DFT results

crystal & case & method & remark & ¹⁷O NMR quadrupolar coupling parameter C_Q [MHz] \\
\hline
melt-quenched amorphous InGaZnO$_4$ (quench rate 3 K/ps) & O atom (bonded to 2 In and 2 Zn; 2.81 Å from the defect) at an O vacancy holding one H (charge -1; as H on metal; the missing O was bonded to 2 In and 1 Zn; nearest metals In at 1.8 Å, In at 1.8 Å, Zn at 2.0 Å, Ga at 3.0 Å and Ga at 3.4 Å) & LAK on r2SCAN geometries & such values missed their lab check; a learned potential made the glass; metals trap two of the electrons, and in HSE06 such forms are almost never as stable as charge +1 & 1.79 \\